DFT results

An O atom (neighbours Ga at 1.82 Å (which has 4 O), Zn at 1.91 Å (5 O), Zn at 1.91 Å (4 O); 3.08 Å from the defect) at an O vacancy holding two H (charge 0; as two H on metals; the missing O was bonded to 1 Ga and 3 Zn; nearest metals Zn at 2.0 Å, Ga at 2.2 Å, Zn at 2.3 Å, Zn at 2.3 Å and Ga at 3.3 Å) in Ga-Zn-O in the amorphous phase (Ga:Zn at. ratio 1:2) was studied in r2SCAN (remark: not checked against measurements; a learned potential made the glass; with the core hole its sign may differ), where its initial-state chemical shift of the O 1s binding energy from its mean in the defect-free film equals -0.28 eV and its O 1s binding energy shift without final-state effects, relative to the same atom in the absence of the defect equals -0.42 eV. An O atom (neighbours Zn at 1.92 Å (which has 4 O), In at 2.04 Å (4 O), In at 2.04 Å (5 O); 2.53 Å from the defect) at interstitial H (charge -1; as H on metal; nearest metals In at 1.9 Å, In at 2.0 Å, In at 2.9 Å, Zn at 3.1 Å and Zn at 3.4 Å) in In-Zn-O in the amorphous phase (In:Zn at. ratio 5:1) was studied in r2SCAN (remark: not checked against measurements; a learned potential made the glass; usually not the lowest form at this charge; without the cell's charged background, about 0.2 eV higher per unit of positive charge; with the core hole its sign may differ), where its initial-state chemical shift of the O 1s binding energy from its mean in the defect-free film equals -0.62 eV and its O 1s binding energy shift without final-state effects, relative to the same atom in the absence of the defect equals -1.07 eV. An O atom (bonded to 3 Ga; 2.64 Å from the defect) at an O vacancy holding one H (charge +1; as H on metal; the missing O was bonded to 3 Ga; nearest metals Ga at 1.9 Å, Ga at 2.0 Å, Ga at 2.4 Å, Ga at 2.8 Å and Ga at 3.6 Å) in Ga2O3 in the amorphous state was studied in r2SCAN (remark: not checked against measurements; a learned potential made the glass; without the cell's charged background, about 0.2 eV higher per unit of positive charge; with the core hole its sign may differ), where its initial-state chemical shift of the O 1s binding energy from its mean in the defect-free film equals 0.60 eV and its O 1s binding energy shift without final-state effects, relative to the same atom in the absence of the defect equals 0.01 eV. An O atom (bonded to 3 In and 1 Zn; 3.72 Å from the defect) at interstitial H (charge -1; as a hydroxyl; nearest metals Zn at 2.3 Å, Zn at 2.4 Å, Zn at 2.5 Å, Zn at 2.6 Å and In at 2.8 Å) in amorphous In-Ga-Zn oxide (In:Ga:Zn = 2:1:3) was studied in r2SCAN (remark: not checked against measurements; a learned potential made the glass; metals trap two of the electrons, and in HSE06 such forms are almost never as stable as charge +1; includes a lasting rearrangement of the glass; without the cell's charged background, about 0.2 eV higher per unit of positive charge; with the core hole its sign may differ), where its initial-state chemical shift of the O 1s binding energy from its mean in the defect-free film equals -0.22 eV and its O 1s binding energy shift without final-state effects, relative to the same atom in the absence of the defect equals -0.03 eV.